First-principles data

With SevenNet-0+D3(BJ) (machine-learned potential), we obtain for Br1 Cl2 Cs3 (P-3m1) a volume of 43.5 Å³/atom. With PET-OMAD-S+D3(BJ) (machine-learned potential), we obtain for Al2 P2 S5 Se1 (Cm) a volume of 20.9 Å³/atom. With r²SCAN+rVV10, we obtain for Cd1 Cu2 S2 Si1 Te2 (Fmm2) (P = 2 GPa) a volume of 22.3 Å³/atom. Calculations on Cs1 In2 K1 Pb2 (P4mm) with SevenNet-0 (machine-learned potential) yield a volume of 40.0 Å³/atom.